{"formula": "BGaP2", "sg": "P-4m2, no. 115", "case": "lattice parameters set to AlBP2 values", "xc": "PET-OMAD-S (machine-learned potential)", "lowest optical phonon frequency at Γ (imaginary shown as negative) [cm⁻¹]": 162.5}
{"formula": "corundum-type In2O3", "sg": "R-3c, no. 167", "case": "[1-100], [0001] shear strain component = +3%", "xc": "r2SCAN+D3(BJ)", "lowest optical phonon frequency at Γ (imaginary shown as negative) [cm⁻¹]": 127.9, "average ε_∞": 4.447, "directionally averaged long-wavelength refractive index": 2.109, "experimental value": "unstrained In2O3 (Ia-3): electronic permittivity 3.95, refractive index 2.043 (single crystal, at 800 nm)"}
{"formula": "ClNa", "sg": "P6_3/mmc, no. 194", "xc": "PET-OMat-S (machine-learned potential)", "lowest optical phonon frequency at Γ (imaginary shown as negative) [cm⁻¹]": 81.31}
{"formula": "Fe2MnPd", "sg": "P-6m2, no. 187", "xc": "MACE-MPA-0 (machine-learned potential)", "lowest optical phonon frequency at Γ (imaginary shown as negative) [cm⁻¹]": 74.02}
{"formula": "GeO6SnTi2", "sg": "P4/mmm, no. 123", "xc": "DFT-PBEsol", "lowest optical phonon frequency at Γ (imaginary shown as negative) [cm⁻¹]": -219.8}
{"formula": "HfRe2", "sg": "P6_3/mmc, no. 194", "case": "(0001) in-plane biaxial strain of +0.75%", "xc": "DFT-PBEsol", "lowest optical phonon frequency at Γ (imaginary shown as negative) [cm⁻¹]": 71.27}
{"formula": "cubic SrZrO3", "sg": "Pm-3m", "case": "at 5 GPa", "xc": "PET-OMat-S (machine-learned potential)", "lowest optical phonon frequency at Γ (imaginary shown as negative) [cm⁻¹]": -57.48}
{"formula": "2H-Si0.5Ge0.5", "xc": "PET-OMat-S (machine-learned potential)", "lowest optical phonon frequency at Γ (imaginary shown as negative) [cm⁻¹]": 73.83}
{"formula": "Hf4O10Sn", "sg": "C2/m, no. 12", "xc": "MACE-MPA-0 (machine-learned potential)", "lowest optical phonon frequency at Γ (imaginary shown as negative) [cm⁻¹]": 85.84}
{"formula": "ordered Ga0.8Al0.2P", "sg": "R3m, no. 160", "xc": "GFN1-xTB (tight binding)", "lowest optical phonon frequency at Γ (imaginary shown as negative) [cm⁻¹]": 51.29}
{"formula": "FeSe", "sg": "P6_3/mmc, no. 194", "case": "3 GPa", "xc": "PET-OMat-S (machine-learned potential)", "lowest optical phonon frequency at Γ (imaginary shown as negative) [cm⁻¹]": 108.8}
{"formula": "CN4Si2", "sg": "P2_1/m, no. 11", "xc": "DFT-PBEsol", "remark": "doubtful", "lowest optical phonon frequency at Γ (imaginary shown as negative) [cm⁻¹]": -63.91}
{"formula": "O4TaV", "sg": "P2_1, no. 4", "xc": "MACE-MPA-0 (machine-learned potential)", "lowest optical phonon frequency at Γ (imaginary shown as negative) [cm⁻¹]": 102.6}
{"formula": "ordered Sn0.25Ge0.75", "sg": "P-3m1, no. 164", "case": "(0001) in-plane biaxial strain of +4.5%, no out-of-plane cell relaxation", "xc": "PET-OMAD-S (machine-learned potential)", "lowest optical phonon frequency at Γ (imaginary shown as negative) [cm⁻¹]": 35.21}
{"formula": "MoNi", "sg": "P4/mmm, no. 123", "xc": "SevenNet-0 (machine-learned potential)", "lowest optical phonon frequency at Γ (imaginary shown as negative) [cm⁻¹]": 150.1}
{"formula": "TeSO6", "sg": "R-3", "case": "at 3 GPa", "xc": "DFT-PBEsol", "lowest optical phonon frequency at Γ (imaginary shown as negative) [cm⁻¹]": 250.1, "average ε_∞": 6.150, "directionally averaged long-wavelength refractive index": 2.480}